{"formula": "CH2NHC(ads) → CHNHC(ads) + H(ads) on CoSi2(110) with mixed Co/Si termination", "xc": "rev-vdW-DF2", "remark": "this method missed its lab check", "activation barrier from the adsorbed reactant [eV]": 0.53}
{"formula": "dimer-reconstructed Si(100)-(2×1) surface with each dimer atom capped by one I", "case": "etch step (*Si)2(*SiI)SiI + Cl(g) → (*Si)2SiICl + *SiI• (Cl• breaking the Si-Si dimer bond), in-plane supercell area: 1.18 nm2", "xc": "RPBE//r2SCAN+rVV10", "remark": "not checked against measurements; includes the strain of a crowded layer; other bonds change too; the product isn't quite the equation's; without the halogen atom's spin-orbit coupling", "reaction energy (from the separated reactants to the product, at the best site found) [eV]": -0.25}
{"formula": "thermal ALD of Co on Co(0001) from Co(tmeda)Cl2, then HCHO", "case": "doses: 10 Pa for 2 s then 100 Pa for 10 s, with 5 s purges, tmeda: tetramethylethylenediamine", "xc": "a mean-field microkinetic model on r2SCAN+rVV10//rev-vdW-DF2 (worse than guessing on published processes)", "remark": "this model missed its lab check; the model has no sink for the precursor's carbon, so any that stays limits growth; saturation is unsure, as dense layers rebuild the surface; no growth of Co; that may be false, as this functional puts deposition too far uphill", "net Co growth per cycle (300 °C) [atoms/nm²]": 0.00}
{"formula": "aqueous cleavage of the Ti-N bond of Ti(OOH)(OH)2-NHTi(OH)3 (a cluster model of titanium nitride in peroxide) by water", "case": "model with 3 extra explicit waters, bond hydrolysis in pure water", "xc": "ωB97M-V/SMD//B3LYP-D4", "remark": "this method missed its lab check; includes the metal's uptake of water; the metal may hold too few waters; forms with a further bridge, which can be much lower, were left out", "electronic energy of the transition state relative to the separated reactants (Ti-N breaks and H transfer) [kJ/mol]": -52.2, "electronic energy of the product complex relative to the separated reactants [kJ/mol]": -163.3}
{"formula": "amorphous InGaZnO4", "case": "Zn atom (with a share of the trapped electrons; neighbours O at 1.94, 2.02 and 2.11 Å; nearest metal Ga at 2.58 Å; 1.56 Å from the defect) at an O vacancy with one H 2.3 Å away (charge -1; as H on metal; the missing O was bonded to 1 In and 2 Ga; the metals nearest to the vacant site are Ga at 1.5 Å, Zn at 1.6 Å, Zn at 2.3 Å, Ga at 2.5 Å and Ga at 3.0 Å)", "xc": "DFT-r2SCAN", "remark": "not checked against measurements; a learned potential made the glass; metals trap two of the electrons, and in HSE06 such forms are almost never as stable as charge +1; without the cell's charged background, about 0.2 eV higher per unit of positive charge; with the core hole its sign may differ", "initial-state Zn 1s binding-energy shift (relative to its element's mean in the defect-free film) [eV]": 0.49, "initial-state Zn 1s binding-energy shift (relative to the same atom without the defect) [eV]": 0.65}
{"formula": "gas-phase MoH2Cl2···AlH3 adduct formed prior to ligand exchange to MoH3Cl and AlH2Cl", "case": "on the triplet surface", "xc": "PW6B95-D3(BJ)//ωB97X-D3(BJ)", "remark": "not checked against measurements", "enthalpy at 298 K relative to the separated reactants [kJ/mol]": -140.4}
{"formula": "amorphous Ga-Zn-O with Ga:Zn = 1:5", "case": "O atom (bonded to 2 Ga and 2 Zn; 2.67 Å from the defect) at an O vacancy holding one H (charge -1; as H on metal; the missing O was bonded to 1 Ga and 3 Zn; nearest metals Ga at 1.6 Å, Zn at 1.7 Å, Zn at 2.1 Å, Zn at 2.2 Å and Zn at 3.0 Å)", "xc": "LAK on r2SCAN geometries", "remark": "such values missed their lab check; a learned potential made the glass; it may ionize in a larger cell; metals trap two of the electrons, and in HSE06 such forms are almost never as stable as charge +1", "quadrupole coupling C_Q of ¹⁷O [MHz]": 3.50}
{"formula": "hydroxylated h-La2O3(0001) with 10.0 OH nm⁻²", "case": "surface O atom (bonded to 5 La; 3.3 Å below the adsorbate-free surface's top heavy atom) beside reacted F2 (split into 2 × F (on La)), at a coverage of 0.83/nm²", "xc": "r2SCAN+rVV10", "remark": "one of several forms of this termination; the surface is metastable, as it has a lower form; other products may be lower", "shortest bond length O-La [Å]": 2.42, "longest bond length O-La [Å]": 3.07}
{"formula": "amorphous Ga-Zn oxide (Ga:Zn = 5:1)", "case": "O atom (bonded to 3 Ga; 3.09 Å from the defect) at interstitial H (charge +1; as a hydroxyl; nearest metals Ga at 2.3 Å, Ga at 2.4 Å, Ga at 2.7 Å, Ga at 2.9 Å and Ga at 3.0 Å)", "xc": "LAK on r2SCAN geometries", "remark": "such values missed their lab check; a learned potential made the glass", "quadrupole coupling C_Q of ¹⁷O [MHz]": 5.74}
{"formula": "GaN(10-10), with one NH2 on each top Ga and one H on each top N", "case": "band of the wag of NH2 bonded to Ga (mixed with the Ga-N stretch of NH2 bonded to Ga; the lower in wavenumber of 2 such; one mode per cell) at the reacting site after the step N-H* + HfCl4 → N-HfCl3* + HCl, 1.0 nm² cell", "xc": "r2SCAN+rVV10", "remark": "not checked against measurements; the product may have lower forms; less sure, as it couples to atoms that were held", "infrared intensity (per cell, field normal to the surface) [km/mol]": 14}
{"formula": "tetragonal GeO2", "case": "Ge-vacancy-assisted migration of Ge-site Nb, path: the lowest for long-range travel along one line, charge -3", "xc": "DFT-PBEsol", "remark": "a rival form or path lies close; not checked against measurements", "lowest principal value of the saddle's elastic dipole less the ground state's orientation average (positive if it expands the crystal) [eV]": 1.8, "middle principal value of the saddle's elastic dipole less the ground state's orientation average (positive if it expands the crystal) [eV]": 13.2, "highest principal value of the saddle's elastic dipole less the ground state's orientation average (positive if it expands the crystal) [eV]": 15.1}
{"formula": "Ru-Al compound Ru2Al3", "sg": "I4/mmm, no. 139", "case": "Re diffusing by the vacancy mechanism, Ru-site substitutional–vacancy pair, vacancy also on the Ru site", "xc": "PBEsol on r2SCAN geometries", "remark": "not checked against measurements; activation energies built on it missed their lab check", "migration barrier (within the (001) plane) [eV]": 3.03, "upper bound on the migration barrier (in all three dimensions) [eV]": 6.57, "top of the highest hop in which the guest moves (above the lowest guest-vacancy pair) [eV]": 3.10}
{"formula": "α-cristobalite SiO2(101) surface with 4.9 single silanol groups/nm²", "case": "reaction Sn-O-H* + Sn(NMe2)4 → Sn-O-Sn(NMe2)3* + HNMe2 (next cycle's ligand exchange; following O-H* + SnCl4 → O-SnCl3* + HCl and then O-SnCl3* + H2O → O-SnCl2(OH)* + HCl and then O-SnCl2(OH)* + H2O → O-SnCl(OH)2* + HCl and then O-SnCl(OH)2* + H2O → O-Sn(OH)3* + HCl; the grafted Sn is bonded to one O and one OH of the surface), computational cell spanning 1.63 nm^2", "xc": "transition-state theory on rev-vdW-DF2//r2SCAN+rVV10", "remark": "r2SCAN+rVV10 missed its lab check on barriers; a barrierless path may exist; the products lie above the transition state; the starting surface has a lower form", "log10 of the rate constant of crossing the barrier in s⁻¹ (from the adsorbed state, 100 °C)": 11.9}
{"formula": "amorphous In-Zn-O with In:Zn = 1:1", "case": "In atom (bonded to 5 O; 3.21 Å from the defect) at interstitial H (charge -1; as H on metal; nearest metals Zn at 1.6 Å, In at 1.9 Å, Zn at 2.2 Å, In at 3.2 Å and In at 3.2 Å)", "xc": "HSE06 on r2SCAN geometries", "remark": "such values missed their lab check, which had only other elements; a learned potential made the glass; usually not the lowest form at this charge; the sign means little, as η is near 1", "quadrupole coupling C_Q of ¹¹⁵In [MHz]": -170}
{"formula": "amorphous In-Ga-O with In:Ga = 1:1", "case": "O atom (bonded to 2 In and 1 Ga at 1.83 to 2.24 Å), undefected host, quenched structure no. 5", "xc": "DFT-r2SCAN", "remark": "such values missed their lab check; a learned potential made the glass", "quadrupole coupling C_Q of ¹⁷O [MHz]": 5.40, "field-gradient asymmetry η": 0.58}
{"formula": "Cl-covered Ge(001)-2×1", "case": "reaction BH3(g) + Cl* → BH2* + HCl(g) (exchange with a surface group; the two bonds swap partners) at a surface Sn atom next to Ge, 2.56 nm² cell", "xc": "RPBE//r2SCAN+rVV10", "remark": "not checked against measurements; the saddle covers only part of the step", "activation barrier (from the adsorbed state) [eV]": 0.65, "transition-state energy (relative to the separated reactants) [eV]": 0.94, "overall barrier (largest rise from any state to a later one, desorption included) [eV]": 0.94}
{"formula": "a parallel bilayer of GaSe-type InS on SnSe2 in AbC AbbA stacking", "case": "sites lettered from the bottom, anions in capitals, strained to a common lattice", "xc": "optB86b-vdW", "remark": "not checked against measurements; sensitive to the choice of valence shells", "interlayer spacing between the facing atomic planes [Å]": 2.949}
{"formula": "nickel silicide (NiSi)", "sg": "Pnma, no. 62", "case": "V_Ni–Br complex, 5 Ni and 3 Si neighbouring Br, after migration of one Si from its own sublattice to that of Ni, energy to create the vacancy included, Br supplied by HBr liberating H2, Ni removed to a pure Ni reservoir", "xc": "r2SCAN+rVV10 on rescaled r2SCAN geometries", "remark": "not checked against measurements", "solution energy (without zero-point energy) [eV]": 5.94, "solution energy (with zero-point energy from r2SCAN) [eV]": 5.95}
{"formula": "the reaction Ir(C2H4)2(Cp)* → Ir(C2H4)2* + (Cp)* on Ir(111) precovered with 3.7 NH per nm²", "case": "1.61 nm² cell", "xc": "RPBE//rev-vdW-DF2", "remark": "the layer has a lower arrangement that the search missed; the search may have missed a lower arrangement of the layer; a lower path, on which other bonds change too, may exist; the clean surface's value is doubtful; the saddle is mainly another motion than the bond's breaking; it binds differently on the clean surface", "energy of the transition state less that on the clean surface, both relative to the gas [eV]": 1.38}
{"formula": "o-HfO2", "sg": "Pca21, no. 29", "case": "H_i-Al_Hf associate, charge +1, spin 1/2, about C1 symmetry, nucleus: Hf with 7 O at 2.08 to 2.28 Å, 3.46 Å from the atom with the most spin", "xc": "DFT-HSE06", "remark": "a lower, rearranged state exists; the electron may be partly the host's own; the isotropic part lacks core polarization", "principal ¹⁷⁷Hf hyperfine value (smallest in size) [MHz]": -9.50, "principal ¹⁷⁷Hf hyperfine value (middle in size) [MHz]": -9.97, "principal ¹⁷⁷Hf hyperfine value (largest in size) [MHz]": -10.6}
{"formula": "amorphous Ga-Zn-O with Ga:Zn = 1:2", "case": "Ga atom (bonded to 4 O at 1.82 to 1.89 Å), undefected host, quenched structure no. 4", "xc": "DFT-r2SCAN", "remark": "such values missed their lab check; a learned potential made the glass; the sign means little, as η is near 1", "quadrupole coupling C_Q of ⁷¹Ga [MHz]": -12.8, "field-gradient asymmetry η": 0.99}
{"formula": "gas-phase reaction AlCp3 → AlCp2 + Cp", "xc": "a collision-limit estimate on ωB97M(2)//PBE0-D3(BJ)", "remark": "not checked against measurements", "log10 of an upper bound on the high-pressure rate constant in s⁻¹ (200 °C)": -9.5, "log10 of an upper bound on the high-pressure rate constant in s⁻¹ (300 °C)": -4.3, "log10 of an upper bound on the high-pressure rate constant in s⁻¹ (400 °C)": -0.6}
{"formula": "Si vacancy near the relaxed Si0.5Ge0.5(001)/SiO2 interface", "case": "in the Si0.5Ge0.5, 8.9 Å away from interface 2, site bonded to 2 germanium and 2 silicon atoms", "xc": "DFT-r2SCAN", "remark": "one site in one model; the same calculation in HSE06 missed its lab check", "effective correlation energy U (charge +1) [eV]": 0.32}
{"formula": "As-doped ZnO (P63mc, 6.25% of Zn sites substituted, 2.6×10²¹ cm⁻³)", "case": "periodic neutral dopants, r2SCAN lattice of the undoped material, dopant site symmetry m, SOC not included", "xc": "HSE06 on r2SCAN geometries", "remark": "this method missed its lab check", "theoretical change in the band gap (undoped host with as many electrons in jellium) [eV]": -0.273, "rise of the absorption edge (undoped host with as many electrons in jellium) [eV]": 1.819, "optical effective mass (undoped host with as many electrons in jellium) [m_e]": 0.531, "unscreened plasma energy (undoped host with as many electrons in jellium) [eV]": 2.62}